DFT results

Task: estimate the LDA result for orthorhombic (oIII, Pca2_1) HfO2 with 3.12% of its oxygen sites left vacant without charge compensation ((001) film, +2% biaxial, Hf32O62 cell, uniform switching via Pbcm (O across cation planes)) (remark: the same calculation in r2SCAN+rVV10 missed its lab check; real films switch at far lower fields).
Answer: intrinsic coercive field from the maximum slope of the switching path, forward 14.1 MV/cm and intrinsic coercive field for backward switching, from the steepest slope of the energy path 14.0 MV/cm

Q: What does ωB97M-V//ωB97X-D3(BJ) give for gaseous CoCp(NCMe)⁺ (rearranged, cation of: (acetonitrile)(cyclopentadienyl)cobalt)?
A: The multiplicity of the most stable spin state is 4.